Computed values

DFT (PBEsol) predicts that Pt substituting for Cu in B2 PdCu in Pm-3m (1 in 16) (remark: doubtful) has a density of states N(E) averaged over approximately E_F ± 0.4 eV of 1.008 states/eV per atom.
r2SCAN+D3(BJ) predicts that a neutral Cu-on-Ga antisite (8-fold site) in Cu5 Ga2 Mg1 in No. 123 (32-atom cell, chemical potentials of the pure elements) (remark: doubtful: it includes the strain energy of another functional's geometry) has a formation energy of 0.62 eV.
DFT (LDA) gives neutral interstitial Ba in Al6 Ba5 in No. 187 (supercell of 33 atoms) a density of states N(E) averaged over approximately E_F ± 0.4 eV of 0.649 states/eV per atom.
LAK predicts that a neutral Ge vacancy in CaRhGeSi2 in I4mm (25-atom cell, from the pure elements) (remark: doubtful: it includes the strain energy of another functional's geometry) has a formation energy of 1.36 eV.